Computed values

Nb_3 cluster adsorbed on Ir(111), lowest-energy 2D structure, lying flat
functional: r2SCAN+rVV10
closest Nb···Nb contact within the cluster: 3.12 Å
nearest-neighbour distance to surface Ir: 2.40 Å
total Bader charge of the cluster: 2.79 e
net spin magnetisation of the cluster by Hirshfeld partitioning: 0.0 Bohr magnetons
cluster–support adhesion energy, E_adh (gas-phase cluster fixed in the adsorbed geometry as reference, positive for binding): 16.45 eV